Computed values

Compound	Space group	System	Method	Result
ordered NaIn₀.₄Ga₀.₆O₂	C2/m	Hᵢ	the study of a defect in DD-RSH-CAM (with r2SCAN+rVV10's lattice and size correction)	donor level below the CBM (DD-RSH-CAM) 0.65 eV; acceptor charge transition level (CTL) of the defect above E_V in DD-RSH-CAM 5.34 eV; DD-RSH-CAM depth of the defect's deepest level from the nearer band edge 0.65 eV; DD-RSH-CAM defect formation energy of the +1 hydrogen interstitial at the valence band edge (relative to gaseous H₂) -2.77 eV
delafossite CuGaO₂	-	Va_O	the study of a defect in DD-RSH-CAM (with r2SCAN+rVV10's lattice and size correction)	donor level below the CBM (DD-RSH-CAM) 1.91 eV; depth of the deepest anion vacancy level from the nearest band edge (DD-RSH-CAM) 1.33 eV